DFT results

[r²SCAN] Nb-Mo-Rh compound Nb₁₄MoRh (P4/mmm): lattice constant a = 6.528 Å, lattice constant c = 6.556 Å
[r²SCAN] Ni-Au-In-Bi compound Ni₃AuInBi (P3m1), Hg on the In site, on 1 of 6 sublattice sites: lattice constant a = 4.448 Å, lattice constant c = 5.453 Å, mean distance from the doped site to its 11 nearest neighbours = 2.838 Å, change in volume per atom = 0.046 %
[r²SCAN] pyrite platinum pernitride, In on the Pt site, on 1 of 16 sublattice sites: lattice constant a = 4.844 Å, mean distance from the doped site to its 6 nearest neighbours = 2.185 Å, change in volume per atom = 1.500 %
[HSE06] NiAs-type barium monoxide (P6₃/mmc): lattice constant a = 3.782 Å, lattice constant c = 6.595 Å, density = 6.234 g/cm³, mean distance to the nearest neighbour = 2.736 Å, shortest distance between two atoms = 2.736 Å [experimental value: BaO (cubic, Fm-3m): density = 5.992 g/cm³ (single crystal, 298 K)]
[r²SCAN] PdAl2 (Pnma), Cd substituting for Al (10-fold site), 1 in 16: lattice constant a = 5.260 Å, lattice constant b = 4.200 Å, lattice constant c = 8.212 Å, mean distance from the doped site to its 10 nearest neighbours = 2.789 Å, change in volume per atom = 1.340 %
[r²SCAN] Sc2HfB6 (P6/mmm): lattice constant a = 5.438 Å, lattice constant c = 3.505 Å
[r2SCAN+D3(BJ)] HfS₃ (hafnium trisulfide) (P2₁/m), Te on the S site (site 3 of 3), on 1 of 24 sublattice sites: lattice constant a = 5.181 Å, lattice constant b = 3.611 Å, lattice constant c = 9.011 Å, mean distance from the doped site to its 4 nearest neighbours = 2.837 Å, change in volume per atom = 2.522 %
[r²SCAN] Ga5 In1 N5 Sb1 (P3m1): lattice constant a = 3.232 Å, lattice constant c = 19.94 Å
[r²SCAN] CrB-type strontium monogermanide, Ca on the Sr site, on 1 of 16 sublattice sites: lattice constant a = 4.813 Å, lattice constant b = 11.33 Å, lattice constant c = 4.189 Å, mean distance from the doped site to its 15 nearest neighbours = 3.670 Å, change in volume per atom = -0.905 %
[r²SCAN] TiNbWAl5 (P4/mmm), Ta substituting for W, 1 in 4: lattice constant a = 3.925 Å, lattice constant c = 8.246 Å, mean distance from the doped site to its 12 nearest neighbours = 2.842 Å, change in volume per atom = 0.557 %
[r²SCAN] Ca3YAl8 (P3m1): lattice constant a = 5.643 Å, lattice constant c = 9.087 Å
[r²SCAN] Ba-Al compound Ba₃Al₅ (P6₃/mmc): lattice constant a = 6.019 Å, lattice constant c = 14.94 Å
[r²SCAN] cadmium hafnium tin oxide (Cd₂HfSnO₆) (R3), In on the Sn site, on 1 of 4 sublattice sites: lattice constant a = 5.542 Å, lattice constant c = 14.32 Å, mean distance from the doped site to its 6 nearest neighbours = 2.152 Å, change in volume per atom = 1.042 %
[HSE06+D3] InSbS (Pm): lattice constant a = 6.555 Å, lattice constant b = 3.978 Å, lattice constant c = 7.538 Å, density = 4.731 g/cm³, mean distance to the nearest neighbour = 2.615 Å, mean distance from S to its 3 nearest neighbours = 2.527 Å
[r²SCAN] calcium palladium tin germanide (Ca₂Pd₄SnGe₃) (P4̄m2): lattice constant a = 4.300 Å, lattice constant c = 10.59 Å
[PBEsol] Rh-Pt compound RhPt₃ (P4/mmm), at a (001) biaxial strain of +2.4%: lattice constant a = 3.977 Å, lattice constant c = 3.767 Å
[PBEsol] Nb-Co-Ni compound NbCo₂Ni (R3̄m): lattice constant a = 5.113 Å, lattice constant c = 18.52 Å, density = 9.600 g/cm³, mean distance to the nearest neighbour = 2.463 Å, shortest distance between two atoms = 2.419 Å
[r²SCAN] hafnium platinum aluminum antimonide (Hf₂Pt₂AlSb) (Fdd2), Y on the Hf site, on 1 of 8 sublattice sites: lattice constant a = 8.904 Å, lattice constant b = 8.929 Å, lattice constant c = 12.59 Å, mean distance from the doped site to its 10 nearest neighbours = 3.032 Å, change in volume per atom = 1.712 %
[PBEsol] EuBi2O4Br (P4/mmm), Y substituting for Eu, 1 in 4: lattice constant a = 3.886 Å, lattice constant c = 9.133 Å, mean distance from the doped site to its 8 nearest neighbours = 2.368 Å, change in volume per atom = -0.503 %
[r²SCAN] Nb-W-Mo compound NbW₃Mo₂ (P4/mmm): lattice constant a = 3.178 Å, lattice constant c = 9.568 Å
[HSE06] RhF₃ (rhodium trifluoride) (Fd3̄m), O on the F site, on 1 of 24 sublattice sites: lattice constant a = 10.28 Å, mean distance from the doped site to its 2 nearest neighbours = 1.861 Å, change in volume per atom = -0.363 %
[PBEsol] Ti₂InN MAX phase, Ru on the Ti site, on 1 of 16 sublattice sites: lattice constant a = 3.047 Å, lattice constant c = 13.88 Å, mean distance from the doped site to its 3 nearest neighbours = 2.201 Å, change in volume per atom = -0.417 %
[r²SCAN] cadmium mercury zinc telluride (Cd₂HgZnTe₄) (Pm), In on the Hg site, on 1 of 4 sublattice sites: lattice constant a = 7.478 Å, lattice constant b = 4.569 Å, lattice constant c = 7.939 Å, mean distance from the doped site to its 4 nearest neighbours = 2.873 Å, change in volume per atom = 1.101 %
[r2SCAN+D3(BJ)] S2 Se5 Te1 Zr4 (P3m1), Br on the Te site, on 1 of 4 sublattice sites: lattice constant a = 3.768 Å, lattice constant c = 24.68 Å, mean distance from the doped site to its 3 nearest neighbours = 2.794 Å, change in volume per atom = -0.586 %
[r²SCAN] ZnP₂ (zinc diphosphide) (Pna2₁): lattice constant a = 9.219 Å, lattice constant b = 5.102 Å, lattice constant c = 5.000 Å, density = 3.596 g/cm³, mean distance to the nearest neighbour = 2.229 Å, mean distance from P to its 4 nearest neighbours = 2.282 Å [experimental value: ZnP2 (phase not stated): density = 3.51 g/cm³]
[r²SCAN] Y2CSe (P63/mmc): lattice constant a = 3.765 Å, lattice constant c = 13.24 Å
[r2SCAN+D3(BJ)] Hf1 Pt1 S2 Se2 (P3m1): lattice constant a = 3.654 Å, lattice constant c = 11.39 Å
[r²SCAN] Sr3Pd7Ag2 (C2/m), Au substituting for Ag, 1 in 6: lattice constant a = 9.598 Å, lattice constant b = 5.540 Å, lattice constant c = 9.529 Å, mean distance from the doped site to its 6 nearest neighbours = 2.762 Å, change in volume per atom = 0.022 %
[r²SCAN] Ag-Zn-Ga compound AgZnGa (P3m1), Ge on the Ga site, on 1 of 9 sublattice sites: lattice constant a = 2.962 Å, lattice constant c = 6.464 Å, mean distance from the doped site to its 12 nearest neighbours = 2.879 Å, change in volume per atom = 0.576 %
[r²SCAN] Sc2HfTaC4 (P2/m): lattice constant a = 5.626 Å, lattice constant b = 3.243 Å, lattice constant c = 5.654 Å
[PBEsol] manganese nickel antimonide (MnNi₅Sb) (P4/mmm): lattice constant a = 3.521 Å, lattice constant c = 7.155 Å
[r²SCAN] barium scandium bismuth oxide (Ba₃ScBi₂O₉) (P3̄m1), In on the Bi site, on 1 of 4 sublattice sites: lattice constant a = 5.954 Å, lattice constant c = 7.319 Å, mean distance from the doped site to its 6 nearest neighbours = 2.152 Å, change in volume per atom = -2.671 %